Relaxed structures from a DFT study of interstitial Ga near the interface of amorphous Al2O3 on amorphous InGa3Zn2O8

They can include metastable forms and reference structures, such as a clean host or a free molecule. Learned potentials proposed many of the starting structures, and made any amorphous part.

A periodic cell (Al52Ga31In10O158Zn20, charge +3), relaxed in HSE06:
271
Lattice="11 0 0 0 11 0 0 0 25.3497" pbc="T T T"
Ga 8.417 3.802 0.142
O 7.879 9.387 0.19
O 0.28 9.898 0.199
In 2.599 3.933 0.33
Zn 7.529 0.331 0.652
Zn 3.625 0.772 0.657
Ga 5.619 5.175 0.9
O 5.964 7.155 0.855
Ga 9.601 9.09 0.863
Ga 3.208 7.289 1.033
O 3.762 5.511 1.059
O 5.823 3.203 1.171
O 8.915 5.348 1.214
In 10.903 6.149 1.164
O 1.405 7.721 1.189
O 9.174 2.731 1.465
Zn 0.137 2.876 1.608
O 0.453 0.955 1.654
O 2.998 2.402 1.692
Zn 1.456 9.878 1.797
O 3.314 10.218 1.755
O 9.027 10.522 2.094
O 6.417 0.519 2.231
O 9.87 7.781 2.284
O 0.703 4.551 2.409
Ga 6.148 2.253 2.671
O 3.938 7.831 2.688
O 6.036 5.482 2.778
Zn 8.327 6.495 2.756
Ga 5.684 7.327 2.752
Ga 10.327 0.419 3.017
Zn 8.933 3.791 2.996
O 7.247 8.027 3.284
In 7.341 10.054 3.409
Ga 2.911 2.171 3.485
O 0.405 9.873 3.526
Ga 3.838 10.078 3.466
O 4.748 2.662 3.935
O 7.436 2.757 3.909
Ga 10.799 8.105 3.858
Zn 4.834 4.75 4.018
O 1.116 6.847 3.999
Ga 1.296 4.956 4.118
O 2.845 0.517 4.17
O 10.089 1.828 4.186
O 8.989 5.285 4.172
O 5.455 10.06 4.335
Zn 3.003 7.248 4.428
O 1.787 3.062 4.603
O 3.145 5.254 4.794
O 8.586 10.799 4.904
O 3.049 9.12 5.027
Ga 8.345 1.638 5.102
Zn 1.563 10.411 5.058
O 5.029 7.348 5.238
O 10.021 8.044 5.51
Ga 5.505 2.583 5.675
Zn 10.953 2.817 5.675
O 5.941 4.437 5.761
In 7.995 4.689 5.828
Ga 4.842 9.076 5.779
O 0.516 4.745 5.874
O 6.82 1.504 6.283
O 9.012 2.905 6.419
Zn 10.7 6.412 6.414
In 9.271 9.728 6.542
In 2.479 3.945 6.565
Zn 4.836 6.049 6.554
O 0.419 10.312 6.585
O 4.058 2.486 6.805
O 7.324 8.967 7.022
O 8.816 5.984 7.308
O 4.834 10.048 7.313
O 1.041 2.426 7.43
O 1.293 7.055 7.417
Ga 0.785 8.739 7.69
Zn 1.468 0.536 7.781
O 3.644 5.168 7.848
Ga 7.576 7.302 7.755
O 5.999 6.455 8.062
Ga 6.551 10.377 8.086
O 8.554 0.07 8.21
In 7.9 2.205 8.201
O 10.057 8.679 8.352
Ga 4.481 1.846 8.476
O 7.003 4.044 8.695
O 1.834 9.752 8.722
O 6.143 1.144 8.801
Zn 2.605 6.639 8.845
Ga 3.753 9.774 8.919
O 3.248 0.635 8.96
Ga 5.292 4.773 8.967
Ga 0.276 2.759 9.117
O 3.928 8.005 9.143
Zn 8.682 4.999 9.18
O 9.527 3.214 9.372
O 0.119 0.911 9.639
O 7.784 7.639 9.593
O 4.379 3.222 9.681
O 5.848 9.818 9.79
Ga 9.488 0.004 9.88
O 1.468 3.969 9.858
Ga 9.555 7.964 9.957
In 5.746 7.723 10.072
Zn 1.782 0.085 10.362
O 4.947 5.811 10.428
O 9.731 6.188 10.461
O 1.693 6.92 10.634
O 8.208 1.052 10.697
Zn 6.334 0.456 10.769
Ga 2.956 3.317 10.834
O 9.859 9.504 10.984
O 2.925 9.765 11.211
In 0.509 5.34 11.256
O 2.304 1.701 11.471
In 9.118 2.566 11.771
Ga 2.164 8.223 11.858
Zn 8.108 6.274 12.026
O 10.907 3.508 12.127
Ga 4.44 6.082 12.137
O 5.198 1.085 12.162
O 8.118 4.404 12.176
O 3.348 4.52 12.201
O 6.116 7.166 12.216
Zn 3.596 0.113 12.491
Ga 1.02 1.502 12.835
O 10.255 0.996 12.856
O 8.527 7.937 12.925
Ga 9.931 9.186 12.885
O 3.479 7.43 12.957
O 0.643 8.343 13.027
O 0.483 5.66 13.325
O 1.935 0.002 13.487
Ga 6.137 1.851 13.502
Ga 6.779 8.342 13.577
O 7.981 2.085 13.661
O 5.937 3.677 13.698
O 6.588 10.123 13.804
Zn 4 3.895 13.858
Al 0.134 4.049 13.94
Al 7.793 4.03 13.888
O 1.386 2.771 14.042
Al 0.67 7.067 14.31
O 9.71 10.015 14.494
Ga 9.432 0.917 14.64
O 9.491 3.957 14.623
O 7.506 5.624 14.741
Al 3.736 7.49 14.844
O 4.22 5.677 14.918
O 5.78 7.604 15.03
O 3.398 9.293 15.065
Al 2.026 10.452 15.14
O 5.516 1.371 15.207
O 2.095 6.781 15.24
O 10.321 7.276 15.382
Al 6.492 10.861 15.38
O 3.295 3.41 15.598
Al 5.88 5.774 15.592
Al 1.488 2.487 15.837
O 0.831 4.291 15.814
Al 2.523 5.124 15.85
Al 8.75 6.496 15.777
O 10.564 1.896 15.887
O 8.084 0.372 15.957
O 2.321 0.933 16.04
Al 9.973 8.987 16.008
O 0.72 9.624 16.029
O 8.263 8.23 16.065
Al 4.815 2.702 16.25
Al 9.814 3.533 16.408
O 5.848 4.136 16.483
O 5.761 9.772 16.517
Al 6.617 8.201 16.743
Al 4.096 9.342 16.714
O 9.022 5.16 16.931
O 4.081 7.612 16.94
O 8.128 2.86 16.984
O 6.751 6.371 17.137
Al 7.361 4.416 17.382
Al 8.039 1.207 17.522
O 2.642 5.297 17.584
O 2.962 10.178 17.639
O 4.365 1.943 17.716
O 1.619 2.567 17.758
Al 1.213 9.612 17.757
Al 2.753 1.004 17.923
Al 2.937 6.964 18.133
O 10.264 9.117 18.066
O 10.402 3.462 18.191
O 1.48 7.947 18.218
O 6.601 0.602 18.332
Al 1.298 4.325 18.362
O 9.458 0.82 18.493
Al 0.016 1.802 18.543
O 6.926 8.52 18.463
O 0.998 0.208 18.562
O 0.222 5.711 18.591
Al 9.562 5.051 18.945
Al 7.347 6.83 18.936
Al 10.851 7.419 18.945
O 9.095 6.858 19.049
O 7.589 4.792 19.088
Al 5.206 1.538 19.241
Al 9.564 10.245 19.333
Al 6.472 10.052 19.385
O 3.463 0.906 19.692
O 3.569 6.795 19.748
O 4.824 9.342 19.652
O 2.034 4.231 20.05
O 6.035 2.911 20.13
O 6.064 6.444 20.1
O 0.602 1.891 20.238
O 8.067 10.069 20.206
Al 1.124 0.14 20.456
Al 6.242 4.7 20.521
O 5.813 0.455 20.627
Al 5.014 7.832 20.64
O 2.216 9.706 20.591
O 9.885 4.684 20.661
O 0.281 7.479 20.661
O 10.567 10.322 20.741
Al 3.883 10.446 20.682
Al 3.059 5.502 20.808
Al 1.456 3.015 21.222
O 4.489 4.639 21.424
Al 6.673 1.812 21.459
Al 0.162 5.799 21.506
Al 1.829 8.122 21.515
O 6.348 8.594 21.623
O 8.348 2.337 21.93
O 1.908 6.246 21.901
O 3.704 8.139 21.903
Al 7.718 9.57 21.872
O 7.285 4.876 22.017
Al 8.963 4.192 22.109
O 2.821 2.424 22.236
O 1.137 0.383 22.257
O 0.584 3.997 22.351
Al 10.743 10.168 22.549
O 4.037 10.894 22.486
Al 4.255 3.372 22.633
O 9.216 9.061 22.68
O 7.223 0.086 22.849
O 5.734 2.434 22.828
O 9.922 6.004 22.759
Al 2.611 0.8 23.02
O 0.907 8.803 23.011
Al 8.557 1.354 23.411
Al 6.689 5.764 23.43
Al 9.374 7.469 23.471
Al 4.285 7.916 23.523
Al 5.496 10.787 23.522
O 5.143 6.434 23.636
O 10.064 0.492 23.822
O 9.385 3.734 23.878
Al 0.141 3.978 24.009
O 7.715 7.109 23.967
O 5.46 9.136 24.184
O 4.162 3.481 24.394
O 2.206 0.547 24.679
Al 5.813 2.59 24.728
O 2.939 8.02 24.674
O 7.625 1.937 24.82
O 6.757 4.546 24.779
Al 1.102 8.39 24.75
O 5.24 0.858 24.911
O 0.663 2.61 25.004
O 0.996 5.155 25.004
O 10.328 7.686 24.958
Al 6.722 8.179 24.986
Al 0.475 0.766 25.122

A periodic cell (Al52Ga31In10O158Zn20, charge +3), relaxed in HSE06:
271
Lattice="11 0 0 0 11 0 0 0 25.3497" pbc="T T T"
Ga 8.457 3.811 0.13
O 7.864 9.376 0.216
O 0.333 9.906 0.228
In 2.613 3.878 0.312
Zn 7.279 0.273 0.525
Zn 3.674 0.738 0.665
O 5.962 7.116 0.777
Ga 5.624 5.112 0.866
Ga 9.617 9.108 0.865
O 3.775 5.461 1.049
Ga 3.235 7.239 1.016
O 8.949 5.386 1.115
O 5.832 3.161 1.161
In 10.933 6.153 1.16
O 1.45 7.722 1.208
O 9.225 2.743 1.436
Zn 0.178 2.891 1.589
O 0.494 0.969 1.673
O 3.019 2.363 1.709
Zn 1.508 9.849 1.825
O 3.372 10.216 1.83
O 9.091 10.478 2.137
O 6.402 0.491 2.246
O 9.884 7.774 2.276
O 0.737 4.558 2.421
Ga 5.755 7.296 2.621
Ga 6.151 2.236 2.679
O 6.051 5.449 2.74
Zn 8.371 6.418 2.714
O 3.998 7.756 2.697
Ga 10.365 0.427 3.032
Zn 9.034 3.631 3.06
O 7.28 7.986 3.24
In 7.4 10.023 3.367
Ga 2.905 2.151 3.506
Ga 3.934 10.125 3.531
O 0.468 9.871 3.563
O 4.735 2.652 3.93
O 7.428 2.738 3.925
Ga 10.756 8.133 3.864
Zn 4.812 4.733 3.969
O 1.06 6.849 3.985
Ga 1.279 4.969 4.149
O 9.007 5.204 4.118
O 10.064 1.867 4.164
O 2.89 0.506 4.264
Zn 2.9 7.289 4.304
O 5.545 10.037 4.386
O 1.85 3.138 4.623
O 3.217 5.412 4.852
O 8.59 10.808 4.896
O 3.216 9.03 5.066
Zn 1.642 10.318 5.114
Ga 8.264 1.603 5.164
O 9.984 8.076 5.512
Ga 5.406 2.575 5.713
Zn 10.855 2.846 5.686
O 5.845 4.425 5.735
In 7.913 4.589 5.716
O 5.618 7.362 5.687
O 0.46 4.764 5.876
Ga 4.989 9.09 5.872
O 6.724 1.504 6.307
O 8.942 2.877 6.426
Zn 10.541 6.398 6.435
Zn 4.629 5.936 6.527
In 9.195 9.741 6.558
O 0.429 10.28 6.587
In 2.355 3.902 6.673
O 3.965 2.48 6.837
Ga 7.031 7.224 7.035
O 7.25 9.042 7.008
O 8.522 6.09 7.053
O 0.896 2.438 7.404
O 1.185 7.064 7.431
O 4.786 10.021 7.432
Ga 0.609 8.718 7.731
Zn 1.291 0.544 7.815
O 3.501 5.168 7.896
O 8.497 0.147 8.15
O 5.856 6.45 8.178
Ga 6.55 10.384 8.168
In 7.807 2.227 8.31
O 9.881 8.813 8.385
Ga 4.386 1.789 8.5
O 6.876 4.041 8.659
Zn 2.549 6.71 8.815
O 3.072 0.592 8.867
O 6.027 1.097 8.875
O 1.647 9.631 8.864
Ga 3.519 9.724 8.873
Ga 5.204 4.763 9.046
Ga 0.11 2.793 9.097
Zn 8.484 5.214 9.154
O 3.929 8.034 9.241
O 9.4 3.329 9.367
O 0.013 0.909 9.565
O 4.256 3.184 9.68
O 1.396 3.905 9.804
Ga 9.397 10.932 9.839
O 10.261 6.238 9.874
Ga 9.436 7.868 9.919
O 6.422 9.677 9.87
O 7.84 6.962 10.02
In 5.821 7.68 10.093
Zn 1.641 0.072 10.371
O 8.19 1.106 10.628
O 4.957 5.749 10.565
Ga 2.817 3.218 10.815
O 2.071 6.75 10.839
Zn 6.377 0.342 10.86
O 9.727 9.443 10.967
In 0.462 5.315 11.209
O 2.905 9.821 11.181
O 2.226 1.612 11.472
In 9.076 2.61 11.741
Ga 3.671 6.105 11.76
Ga 2.143 8.36 11.948
Zn 7.7 6.343 12.01
O 10.885 3.499 12.101
O 5.197 1.078 12.155
O 3.091 4.402 12.205
O 8.161 4.498 12.174
O 6.061 7.473 12.181
Zn 3.57 0.168 12.488
O 10.206 0.979 12.823
Ga 0.966 1.443 12.866
Ga 9.838 9.162 12.886
O 3.417 7.461 12.987
O 0.588 8.342 12.981
O 8.516 7.894 13.06
O 0.496 5.66 13.278
Ga 6.146 1.839 13.507
O 1.918 10.952 13.492
O 7.991 2.111 13.642
Ga 6.749 8.457 13.559
O 5.967 3.668 13.671
Zn 4.103 4.051 13.789
O 6.625 10.243 13.833
Al 0.13 4.051 13.905
Al 7.803 4.071 13.866
O 1.329 2.735 14.034
Al 0.674 7.06 14.275
O 9.729 10.034 14.498
Ga 9.422 0.932 14.634
O 9.497 3.989 14.615
O 7.492 5.629 14.761
Al 3.751 7.5 14.834
O 4.22 5.706 14.959
O 5.797 7.652 15.047
O 3.415 9.307 15.068
O 5.519 1.41 15.221
O 2.091 6.795 15.226
Al 2.04 10.455 15.162
O 10.349 7.29 15.365
Al 6.496 10.92 15.428
O 3.295 3.436 15.531
Al 5.882 5.822 15.605
Al 8.774 6.517 15.723
Al 1.496 2.508 15.817
O 0.836 4.304 15.795
Al 2.536 5.137 15.832
O 10.556 1.911 15.896
O 8.099 0.408 15.977
O 2.33 0.953 16.03
Al 9.994 8.994 15.992
O 0.733 9.633 16.046
O 8.3 8.238 16.099
Al 4.801 2.751 16.227
Al 9.831 3.567 16.394
O 5.847 4.169 16.484
O 5.774 9.801 16.54
Al 6.644 8.227 16.737
Al 4.111 9.35 16.715
O 9.041 5.203 16.922
O 4.083 7.627 16.948
O 8.146 2.902 16.988
O 6.744 6.398 17.16
Al 7.371 4.461 17.359
Al 8.064 1.253 17.529
O 2.644 5.308 17.573
O 2.975 10.198 17.633
O 4.37 1.981 17.704
O 1.631 2.583 17.747
Al 1.226 9.623 17.771
Al 2.767 1.028 17.906
Al 2.949 6.969 18.13
O 10.291 9.132 18.096
O 10.424 3.492 18.186
O 1.501 7.962 18.244
O 6.62 0.637 18.331
Al 1.306 4.342 18.351
O 9.472 0.849 18.51
Al 0.033 1.823 18.528
O 6.945 8.547 18.465
O 1.012 0.224 18.565
O 0.242 5.733 18.619
Al 9.575 5.075 18.94
Al 7.365 6.856 18.928
Al 10.862 7.444 18.961
O 7.605 4.811 19.08
O 9.11 6.876 19.075
Al 5.22 1.565 19.221
Al 9.582 10.268 19.335
Al 6.49 10.079 19.37
O 3.486 0.927 19.68
O 3.605 6.8 19.74
O 4.846 9.36 19.655
O 2.065 4.237 20.037
O 6.059 2.928 20.123
O 6.104 6.472 20.123
O 0.618 1.908 20.233
O 8.081 10.082 20.205
Al 1.132 0.159 20.453
Al 6.278 4.718 20.501
O 5.832 0.473 20.623
Al 5.036 7.849 20.638
O 2.229 9.726 20.592
O 9.9 4.696 20.665
O 0.29 7.498 20.682
Al 3.894 10.467 20.663
Al 3.089 5.507 20.795
O 10.577 10.343 20.752
Al 1.49 3.024 21.205
Al 6.7 1.826 21.436
O 4.518 4.645 21.421
Al 0.189 5.803 21.499
Al 1.848 8.132 21.511
O 6.348 8.628 21.658
O 8.376 2.32 21.919
O 1.936 6.253 21.887
O 3.718 8.147 21.899
Al 7.751 9.57 21.864
O 7.319 4.858 22.008
Al 8.987 4.156 22.091
O 2.848 2.427 22.228
O 1.154 0.398 22.263
O 0.621 3.999 22.341
O 4.051 10.9 22.475
Al 4.285 3.368 22.616
Al 10.769 10.175 22.551
O 9.245 9.057 22.682
O 5.757 2.416 22.818
O 9.993 5.992 22.798
O 7.264 0.071 22.861
Al 2.631 0.808 23.015
O 0.941 8.819 23.021
Al 8.595 1.356 23.418
Al 6.72 5.752 23.411
Al 9.42 7.465 23.469
Al 4.304 7.904 23.509
Al 5.526 10.759 23.463
O 5.176 6.429 23.611
O 10.098 0.486 23.84
O 9.415 3.698 23.858
O 7.752 7.097 23.941
Al 0.165 4 23.992
O 5.468 9.131 24.183
O 4.193 3.45 24.388
O 2.256 0.551 24.687
Al 5.856 2.581 24.701
O 2.966 8.001 24.677
O 7.645 1.941 24.812
O 6.772 4.521 24.76
Al 1.132 8.403 24.756
O 5.321 0.805 24.913
Al 6.744 8.162 24.937
O 0.712 2.619 24.991
O 1.031 5.153 25.011
O 10.357 7.717 24.965
Al 0.513 0.765 25.134

A periodic cell (Al52Ga31In10O158Zn20, charge +2, net moment 1 μB), relaxed in HSE06:
271
Lattice="11 0 0 0 11 0 0 0 25.3497" pbc="T T T"
Ga 8.476 3.788 0.044
In 2.601 3.885 0.205
O 7.878 9.339 0.155
O 0.334 9.957 0.226
Zn 7.462 0.278 0.691
Zn 3.63 0.746 0.692
O 9.042 5.414 0.805
Ga 9.607 9.172 0.832
Ga 5.66 5.173 0.897
O 6.398 6.906 0.94
Ga 3.217 7.228 1.031
O 3.8 5.453 1.071
O 5.81 3.235 1.186
In 10.937 6.209 1.247
O 1.444 7.759 1.235
O 9.143 2.74 1.406
Zn 0.125 2.924 1.416
O 0.418 1.017 1.659
O 2.911 2.414 1.659
Zn 1.406 9.854 1.889
O 3.263 10.252 1.852
Zn 8.136 6.614 2.124
O 8.943 10.578 2.09
O 9.776 7.861 2.223
O 6.354 0.497 2.303
O 0.469 4.502 2.467
Ga 6.085 2.242 2.666
O 3.939 7.758 2.652
Ga 10.242 0.501 2.997
Zn 9.248 3.646 3.047
O 5.861 5.443 3.031
O 7.239 7.996 3.308
Ga 2.676 2.097 3.428
Ga 5.573 7.323 3.352
In 7.261 10.022 3.497
O 0.243 9.899 3.56
Ga 3.802 10.108 3.564
O 8.887 5.407 3.659
O 4.568 2.556 3.815
Zn 4.316 4.58 3.774
O 7.351 2.827 3.907
O 0.806 6.832 3.88
Ga 10.501 8.126 3.91
Ga 1.066 4.939 4.147
O 2.728 0.497 4.239
O 9.936 1.941 4.169
Zn 2.667 7.282 4.173
O 5.366 9.841 4.433
O 1.704 3.083 4.609
In 7.232 4.903 4.658
O 2.885 5.381 4.708
O 2.892 9.014 4.959
O 8.512 10.792 4.99
Zn 1.434 10.348 5.086
Ga 8.211 1.639 5.155
O 5.034 7.291 5.162
Ga 5.159 2.469 5.604
O 5.473 4.297 5.618
O 9.896 8.077 5.633
Zn 10.607 2.925 5.931
O 0.347 4.761 5.883
O 6.471 1.267 5.98
Ga 4.513 8.891 5.989
Zn 4.602 5.965 6.403
O 8.757 2.762 6.532
In 2.28 3.945 6.588
Zn 10.596 6.432 6.61
In 9.023 9.648 6.73
O 0.534 10.356 6.74
O 3.817 2.45 6.835
O 4.421 10.486 7
Ga 6.201 10.897 7.244
Ga 7.588 5.177 7.303
O 6.999 9.26 7.268
O 0.87 2.532 7.514
O 1.206 7.121 7.516
O 6.112 6.197 7.702
Zn 1.483 0.675 7.759
O 3.517 5.159 7.798
O 9.199 5.77 7.786
O 4.132 8.103 7.814
Ga 0.767 8.826 7.83
O 8.842 0.281 8.13
Ga 4.378 1.925 8.507
In 8 2.194 8.469
O 10.026 8.899 8.512
O 6.063 1.164 8.65
O 6.886 3.979 8.574
Zn 2.765 6.845 8.726
Ga 3.787 9.824 8.708
O 3.081 0.744 8.94
Ga 5.177 4.87 8.922
In 6.11 7.92 8.928
O 1.968 9.517 8.987
Ga 0.316 2.764 9.31
O 9.558 3.253 9.57
Zn 9.231 5.165 9.607
O 4.438 3.299 9.718
O 5.374 9.725 9.725
O 0.189 0.925 9.778
Ga 9.544 10.969 9.833
O 1.578 3.976 9.884
O 4.875 6.32 10.014
O 7.802 7.259 9.987
Ga 9.477 7.981 10.003
Zn 1.849 0.059 10.411
O 10.291 6.441 10.544
Zn 6.245 0.275 10.576
O 8.152 1.07 10.564
O 2.3 6.958 10.744
Ga 3.028 3.323 10.899
O 9.734 9.537 11.057
In 0.919 5.46 11.32
O 2.955 9.847 11.375
O 2.391 1.746 11.58
In 9.12 2.571 11.748
Zn 7.681 6.349 11.8
Ga 4.278 6.443 11.768
O 10.919 3.618 12.007
Ga 2.182 8.37 12.019
O 5.289 1.071 12.072
O 8.161 4.488 12.105
O 3.438 4.695 12.073
O 5.949 7.006 12.406
Zn 3.688 0.158 12.581
O 10.285 1.1 12.876
Ga 1.077 1.495 12.905
Ga 9.808 9.085 12.91
O 8.42 7.87 12.977
O 0.588 8.305 13.03
O 3.425 7.496 13.092
Ga 6.166 1.883 13.432
O 0.719 5.622 13.392
O 1.974 0.026 13.568
O 8.011 2.137 13.621
Ga 6.669 8.284 13.567
O 5.979 3.698 13.66
Al 0.063 4.049 13.746
Al 7.812 4.112 13.826
Zn 4.117 4.183 13.788
O 6.519 10.077 13.802
O 1.288 2.837 14.091
Al 0.731 7.064 14.345
O 9.725 10.023 14.484
Ga 9.446 0.94 14.636
O 9.532 4.033 14.602
O 7.502 5.612 14.8
Al 3.747 7.506 14.92
O 5.514 1.381 15.132
O 4.216 5.713 15.058
O 5.794 7.617 15.134
O 3.418 9.317 15.134
Al 2.044 10.459 15.213
O 10.335 7.275 15.346
Al 6.473 10.865 15.347
O 2.098 6.81 15.367
O 3.303 3.437 15.515
Al 5.893 5.789 15.655
Al 8.778 6.489 15.759
O 8.071 0.392 15.92
O 10.559 1.906 15.907
Al 1.472 2.511 15.871
Al 2.558 5.125 15.907
Al 9.984 8.98 15.986
O 2.316 0.961 16.066
O 0.861 4.272 16.124
O 8.305 8.216 16.117
O 0.716 9.622 16.071
Al 4.805 2.711 16.187
Al 9.886 3.576 16.419
O 5.865 4.121 16.497
O 5.791 9.81 16.558
Al 6.642 8.214 16.756
Al 4.129 9.367 16.772
O 9.063 5.179 16.947
O 8.177 2.867 16.963
O 4.113 7.649 17.012
O 6.769 6.36 17.195
Al 7.401 4.408 17.367
Al 8.071 1.214 17.496
O 2.713 5.302 17.64
O 4.381 1.925 17.665
O 2.948 10.184 17.656
O 1.624 2.52 17.82
Al 1.203 9.59 17.804
Al 2.753 1.007 17.931
O 10.285 9.087 18.133
Al 2.967 6.972 18.165
O 6.645 0.611 18.349
O 10.388 3.447 18.261
Al 1.294 4.323 18.276
O 1.496 7.933 18.287
O 9.464 0.799 18.503
O 6.966 8.522 18.478
O 0.993 0.181 18.611
Al 0.025 1.791 18.589
O 0.237 5.693 18.687
Al 7.37 6.826 18.94
Al 9.576 5.025 19.013
Al 10.86 7.406 19.015
O 7.621 4.729 19.098
O 9.106 6.828 19.128
Al 5.215 1.521 19.19
Al 6.5 10.044 19.379
Al 9.574 10.233 19.362
O 3.495 0.896 19.677
O 4.858 9.312 19.663
O 3.628 6.792 19.766
O 2.084 4.199 20.008
O 6.028 2.867 20.127
O 6.105 6.416 20.11
O 8.074 10.045 20.246
O 0.601 1.866 20.291
Al 1.141 0.114 20.487
Al 6.26 4.664 20.485
O 5.786 0.402 20.609
O 2.264 9.695 20.626
O 0.287 7.456 20.738
Al 5.04 7.802 20.65
Al 3.937 10.446 20.689
O 9.857 4.689 20.776
Al 3.099 5.463 20.767
O 10.583 10.301 20.77
Al 1.528 2.999 21.195
Al 6.636 1.729 21.433
O 4.533 4.626 21.427
Al 0.256 5.749 21.546
Al 1.879 8.1 21.547
O 6.363 8.521 21.677
O 8.331 2.161 21.867
O 2 6.241 21.876
O 3.756 8.109 21.94
Al 7.749 9.479 21.9
Al 8.871 3.909 22.011
O 7.293 4.774 21.991
O 2.89 2.359 22.181
O 1.167 0.346 22.29
O 0.747 4.024 22.335
O 4.08 10.847 22.53
Al 4.298 3.32 22.592
Al 10.776 10.128 22.566
O 9.273 8.988 22.679
O 5.76 2.366 22.819
O 7.223 10.982 22.879
Al 2.65 0.776 23.022
O 10.329 5.972 23.045
O 0.968 8.798 23.044
Al 8.539 1.237 23.415
Al 6.751 5.689 23.416
Al 9.508 7.418 23.517
Al 4.329 7.885 23.552
Al 5.521 10.716 23.593
O 9.383 3.658 23.731
O 10.073 0.441 23.821
O 5.258 6.45 23.789
Al 0.081 4.279 23.912
O 7.818 7.03 23.868
O 4.197 3.455 24.348
O 5.489 9.069 24.281
O 2.234 0.621 24.69
Al 5.855 2.583 24.714
O 6.768 4.423 24.713
O 2.97 7.98 24.693
O 7.631 1.864 24.808
Al 1.136 8.419 24.789
O 0.632 2.708 24.888
O 5.263 0.835 24.958
O 10.381 7.773 25.006
Al 6.791 8.033 24.961
Al 0.49 0.822 25.09
O 1.067 5.214 25.085
